## Mn2ClI5 [Amm2]
hybrid DFT (HSE06) results
net moment: 1.00 μB/atom